{"formula": "Pd4CuIn", "sg": "P3m1", "xc": "SevenNet-0 (machine-learned potential)", "lowest optical phonon at the zone centre (negative if imaginary) [cm⁻¹]": 45.17}
{"formula": "Na2LiAg3C6", "sg": "R32", "xc": "HSE06", "calculated smallest direct gap [eV]": 3.550}
{"formula": "CsRbKP", "sg": "F-43m", "xc": "PBEsol+D3", "formation energy [eV per atom]": -0.24}
{"formula": "CrCo2Zn", "sg": "Fm-3m", "xc": "r2SCAN", "density [g/cm³]": 8.676, "mean distance to the nearest neighbour [Å]": 2.445, "lattice constant a [Å]": 5.647, "mean distance from the Cr site to its 8 nearest neighbours [Å]": 2.445}
{"formula": "SrSnTe2", "sg": "R-3m", "xc": "r2SCAN", "electron effective mass [electron masses]": 0.22}
{"formula": "IrAlF6", "sg": "R-3", "xc": "PBEsol", "shear modulus (Hill average) [GPa]": 40.48, "Young's modulus (Hill average) [GPa]": 94.46, "elastic constant C11 [GPa]": 92.49, "elastic constant C12 [GPa]": -4.45, "elastic constant C13 [GPa]": 42.27}
{"formula": "Au3Zn2Al", "sg": "Cmmm", "case": "under 10 GPa pressure", "xc": "r2SCAN", "lattice constant a [Å]": 4.396, "lattice constant b [Å]": 13.18, "lattice constant c [Å]": 3.062, "density [g/cm³]": 14.01, "mean distance to the nearest neighbour [Å]": 2.661, "shortest distance from Au to its first shell of neighbours [Å]": 2.642}
{"formula": "Al2B2P3As", "sg": "P3m1", "xc": "HSEsol", "calculated smallest direct gap [eV]": 0.987}
{"formula": "Mg3HgTe4", "sg": "P-43m", "case": "-1.5% uniaxial strain along [001]", "xc": "PBEsol", "volume [Å³ per atom]": 33.5}
{"formula": "rock-salt ZrN", "sg": "Fm-3m", "case": "-0.8% biaxial strain in the (110) plane", "xc": "PBEsol", "electron-phonon coupling constant λ": 0.675, "electrons' mean free path at 300 K [nm]": 6.280, "measured": "unstrained ZrN (Fm-3m): electron–phonon coupling constant = 0.67"}
{"formula": "Ba2Ag2AsBi", "sg": "P-6m2", "xc": "HSE06", "calculated band gap [eV]": 0.00}
{"formula": "HfRhCuZn", "sg": "I-4m2", "xc": "SCAN", "formation energy [eV per atom]": -0.51}
{"formula": "RbTaF3", "sg": "Pm-3m", "xc": "PBEsol", "remark": "doubtful: the cells may be in different spin or electronic states, so their differences needn't come from the stated change", "formation energy [eV per atom]": -1.82}
{"formula": "Cu2Al3", "sg": "P-3m1", "case": "-1% uniaxial strain along [11-20]", "xc": "TM", "volume [Å³ per atom]": 14.3}
{"formula": "Na3HF2", "sg": "Immm", "case": "-1.6% uniaxial strain along [001]", "xc": "GW (G₀W₀@r2SCAN)", "calculated smallest direct gap [eV]": 9.389}
{"formula": "SrCaZrPbO6", "sg": "R3", "xc": "PBEsol", "volume [Å³ per atom]": 13.9}
{"formula": "SiSSe", "sg": "Cc", "xc": "LDA", "highest zone-centre vibration of the computed cell [cm⁻¹]": 527.0}
{"formula": "MgHgMo2N4", "sg": "P-3m1", "xc": "PBEsol", "volume [Å³ per atom]": 11.4}
{"formula": "cesium hexafluoroaurate (CsAuF6)", "sg": "R-3m", "case": "-1% (0001) biaxial strain", "xc": "PBE0-1/3+SOC", "calculated band gap [eV]": 6.44}
{"formula": "CuAu2AsS4", "sg": "I-42m", "case": "cell parameters taken from CuAu2AsSe4", "xc": "PBEsol", "density of states within about 0.2 eV of the Fermi level [states/eV per atom]": 0.688}
{"formula": "Y2ZnPt3", "sg": "R-3m", "case": "cell parameters taken from Y2ZnNi3", "xc": "PBEsol", "mean distance to the nearest neighbour [Å]": 2.651, "mean distance from the Pt site to its 6 nearest neighbours [Å]": 2.560}
{"formula": "ZnInAsSe", "sg": "R3m", "xc": "r2SCAN", "electron effective mass [electron masses]": 0.06}
{"formula": "manganese aluminum (MnAl)", "sg": "Pm-3m", "case": "(110)-plane biaxial strain: +1.6%, cell clamped out of plane", "xc": "MACE-MPA-0 (machine-learned potential)", "lowest optical phonon at the zone centre (negative if imaginary) [cm⁻¹]": 247.2}
{"formula": "Cd4Sn2SeTe5", "sg": "P3m1", "case": "cell parameters taken from Pb4Sn2SeTe5", "xc": "r2SCAN", "mean distance to the nearest neighbour [Å]": 2.890, "mean distance from the Cd site to its 6 nearest neighbours [Å]": 3.244}